Crystal; System; Theory; Remark; Zn 2p3/2 core-level binding energy (CLBE, from the surface's pre-adsorption vacuum level, aligned to one measured peak) [eV]
bare wurtzite ZnO(10-10) surface; "surface Zn atom (bonded to 3 O, and to N of the adsorbate; 0.2 Å above the adsorbate-free surface's top heavy atom) beside the adsorbed product of the step Hf(NMe2)3* → Hf(NMe2)2* + NMe2* (earlier: Hf(NMe2)4 dissociates at its bond to NMe2), adsorbed at an areal density of 0.75/nm²"; r2SCAN ΔSCF on r2SCAN+rVV10 geometries; "its lab check passed, but had no case like this; its calibration, in a metal, may not carry over; the product may have lower forms"; 1026.94
bare a-InGaZnO4; "surface Zn atom (bonded to 3 O, and to O of the adsorbate; 1.6 Å below the adsorbate-free surface's top heavy atom) beside intact adsorbed CoCp(CO)2, adsorbed at an areal density of 0.86/nm²"; PBEsol ΔSCF on r2SCAN+rVV10 geometries; "its lab check passed, but had no case like this; one small patch, and a learned potential made the glass; its calibration, in a metal, may not carry over; a bond of the surface opens"; 1027.24